DFT results

CaYRhAg [P4mm] was studied in r2SCAN, where its mean net atomic charge of Ca from Bader analysis equals 1.31 e, its mean net atomic charge of Y from Bader analysis equals 1.58 e, its mean net atomic charge of Rh from Bader analysis equals -1.73 e and its mean net atomic charge of Ag from Bader analysis equals -1.17 e.

Within r2SCAN, InAgPtBa6 [P312, #149] is found to have a mean net atomic charge of Ba from Bader analysis of 0.97 e, a mean net atomic charge of Pt from Bader analysis of -2.00 e, a mean net atomic charge of Ag from Bader analysis of -1.61 e and a mean net atomic charge of In from Bader analysis of -2.17 e.